Calculated properties

## molybdenum indium selenide Mo3InSe3 [P63/m, No. 176], Bi_In, 1 of 4 replaced
RPBE results
remark: doubtful: it includes the strain energy of another functional's geometry
substitution energy: 2.15 eV

## hafnium zirconium niobium nitride HfZrNbN3 [Imm2, No. 44], (010) surface plane, d_slab = 9.0 Å
DFT (LDA) results
remark: doubtful
density of states within about 0.2 eV of the Fermi level: 0.408 states/eV per atom

## ordered Sr0.25Ca0.75O [C2/m, No. 12], (010) surface plane, d_slab = 6.9 Å
HSE06@PBE results
electron affinity: 1.23 eV

## CoPtCu intermetallic [P3m1, No. 156], (11-20) surface plane, d_slab = 4.0 Å
DFT-r2SCAN results
work function: 4.71 eV

## GdTl3 [Pm-3m], (111) surface, 5.5 Å film
DFT-PBEsol results
remark: doubtful: it includes the strain energy of another functional's geometry
surface energy: 0.71 J/m2

## CrCo intermetallic [P4/mmm, No. 123], (110) surface plane, d_slab = 5.2 Å
DFT-PBE results
remark: doubtful
density of states within about 0.2 eV of the Fermi level: 1.602 states/eV per atom

## AlGaNAs [P3m1], Ge substituting for Al (4-fold site), 12.5% Ge
DFT-PBEsol results
density of states within about 0.4 eV of the Fermi level: 0.132 states/eV per atom

## Li2Pd4ZnSn [R-3m], neutral Pd-on-Zn antisite, 32-atom cell
SCAN results
density of states within about 0.4 eV of the Fermi level: 0.347 states/eV per atom

## FeCoSi4 [R-3m], (11-20) surface, 3.8 Å film
DFT-PBEsol results
remark: doubtful
work function: 4.84 eV

## B1 CsF, (110) surface plane, d_slab = 12.6 Å
HSE06@PBE results
ionization energy: 6.85 eV

## silver iron arsenide AgFeAs [P4/nmm, No. 129], (001) surface plane, d_slab = 18.3 Å
DFT-PBEsol results
remark: doubtful: it includes the strain energy of another functional's geometry
surface energy: 0.85 J/m2

## indium gallium oxide InGaO3 [R-3, No. 148], (0001) surface plane, d_slab = 9.5 Å
DFT-PBE results
calculated band gap: 1.75 eV
experiment: bulk InGaO3 (β-Ga2O3 type, C2/m): band gap = 3.3 eV (approximate)

## PtInAl intermetallic [F-43m, No. 216], (110) surface plane, d_slab = 4.4 Å
PET-MAD-S 1.6 (machine-learned potential) results
surface energy: 1.11 J/m2

## ordered InSe0.5S0.5 [Cm, No. 8], 2D sheet, 2 layers thick
MACE-MPA-0+D3(BJ) (machine-learned potential) results
cleavage energy: 0.31 J/m2

## Sr2Sb2BiP [Imma]
DFT (LDA) results
remark: doubtful: it includes the strain energy of another functional's geometry
formation energy: -0.54 eV/atom

## MgZn2O3, (010) film, about 15 Å thick ({110} on the underlying cubic axes), with Co for the outermost Zn
DFT-PBE results
mean distance to the nearest neighbour: 1.946 Å
height between the outermost atoms: 12.94 Å
distance from a replaced site to the nearest atom of the rest of the film: 1.822 Å

## Ge2CO2 [I-4m2], sheet, 5 layers
SCAN results
ionization energy: 7.76 eV

## HfGa [P-6m2], (11-20) surface, 6.2 Å film
DFT-PBE results
work function: 3.31 eV

## hexagonal La2O3 [P-3m1, No. 164]
DFT-PBE results
calculated widest gap near the Fermi level: 3.889 eV
calculated gap between filled and empty levels: 3.889 eV
experiment: band gap = 6.0 eV

## SnGeSi10 [Cm, No. 8]
PET-OMAD-S (machine-learned potential) results
formation energy: 0.04 eV/atom

## ordered TaW0.5Mo1.5 [Amm2, No. 38], (010) surface plane, d_slab = 6.9 Å
DFT-PBE results
work function: 4.74 eV

## copper selenide Cu3Se2 [Cm, No. 8], v_Se⁰, 30-atom simulation cell, Cu-rich chemical potentials
DFT-PBEsol results
formation energy: 1.88 eV

## ordered PtS0.5Se1.5 [Pm, No. 6], Sb_Pt (next to 2 S and 4 Se), Sb doping level: 12.5%
r2SCAN+D3(BJ) results
lattice constant a: 5.358 Å
lattice constant b: 3.691 Å
lattice constant c: 6.391 Å
mean distance from the doped site to its 6 nearest neighbours: 2.654 Å
change in volume per atom: 3.063 %

## aluminum indium gallium telluride AlIn2GaTe4 [I222, No. 23]
DFT-PBE results
calculated band gap: 0.00 eV

## Ga5P2As2Sb [Cm], (010) surface, 4.0 Å film
DFT-PBEsol results
electron affinity: 3.72 eV

## InAs [Pa-3], (001) surface, 7.4 Å film
DFT-PBEsol results
remark: doubtful: the cells may differ in a second way, such as a distortion that only some of them made, so their differences needn't come from the stated change
calculated band gap: 1.11 eV
experiment: bulk InAs (cubic, F-43m): band gap = 0.36 eV (300 K)

## In9AlGa2Te3Se9 [P31m, No. 157]
PBE+D3(BJ) results
volume: 29.8 Å³/atom

## titanium niobium nitride TiNbN2 [P3m1, No. 156]
DFT-PBE results
formation energy: -1.05 eV/atom

## aluminum gallium nitride AlGa2N3 [P-3m1, No. 164], (10-10) surface plane, d_slab = 10.3 Å
PET-OMAD-S (machine-learned potential) results
surface energy: 3.17 J/m2

## ordered Sn0.5Si0.5O2 [C2, No. 5]
LAK results
remark: doubtful: it includes the strain energy of another functional's geometry
formation energy: -2.29 eV/atom

## scandium zinc aluminum oxide ScZnAlO4 [R3m, No. 160]
DFT-PBE results
mean electron effective mass: 0.41 m_e

## Pb5S3SeTe [R3m, No. 160], Al_Pb (site 1 of 5), 1 of 20 replaced
DFT-PBEsol results
substitution energy: -0.03 eV